Simulation summary

crystal, space group, functional, result
RhTiAs(101) surface, Pnma, DFT-PBEsol, γ_surf 1.93 J/m²
SnAlMo3Nb3, R3, r2SCAN+rVV10, width of the hyperbolic energy window 0.00 eV; C* 2; perceptual lightness L* 80; a* value 1; b* (yellowness/blueness) -2; minimum plasma energy over polarizations 1.91 eV
RbBS2, R-3c, DFT-r2SCAN, E_f -1.02 eV/atom
InTi2N, P6_3/mmc, DFT-r2SCAN, E_f -1.21 eV/atom